First-principles data

According to r2SCAN+rVV10, the band of the up-and-down vibration of H bonded to three Mo (mixed with the in-plane vibration of H bonded to three Mo; one mode per cell) at the reacting site after the step N2H4 → NHNH2* + H* (N2H4 dissociates at a bond to H) on bare Mo(110) (1.1 nm² cell) (remark: such values missed their lab check in r2SCAN+rVV10; the product may have lower forms) has a harmonic wavenumber of 1167 cm-1 and a harmonic freq. (deuterated, H → D) of 829 cm-1.